Simulation summary

| Formula | Symmetry | Method | Computed band gap [eV] |
|---|---|---|---|
| CuSnP | P$\bar{3}$m1, no. 164 | r²SCAN+rVV10 | 0.00 |